Calculated properties

| crystal | symmetry | case | method | result |
|---|---|---|---|---|
| Mn2Mo3O8 | P63mc | - | r²SCAN+U | G 64 GPa; E-modulus 170 GPa |
| MgPo2 | Pnnm | - | DFT-r2SCAN | formation energy per atom -0.46 eV atom⁻¹ |
| K3Bi3Ti4V2O18 | P2 | - | DFT-r2SCAN | formation energy per atom -2.55 eV atom⁻¹ |
| Ca4VO5 | I4/m | temperature: 300, mass of: V, mass: 184.0 | Boltzmann equation in r²SCAN+U, with V's mass set to 184 | mean fractional linewidth ⟨Γ/ω⟩ at T = 300 K from the phonon BTE (r2SCAN+U, one element assigned a different mass) 1.64 %; off-diagonal fraction of the phonon thermal conductivity at 300 K in an r2SCAN+U BTE calculation with the mass of one atomic species changed 3.59 %; four-phonon scattering fraction for heat-carrying phonons at 300 K (BTE, r2SCAN+U, one element's mass changed) 13.2 %; κ-weighted median phonon MFP at 300 K with mass substitution on one element (Boltzmann transport, r2SCAN with Hubbard U) 144.1 nm |